DFT results

DFT (PBEsol) run on potassium yttrium lutetium telluride (K3Y2LuTe6) (C2/m) (remark: doubtful) finished: mean electron mass = 0.45 m_e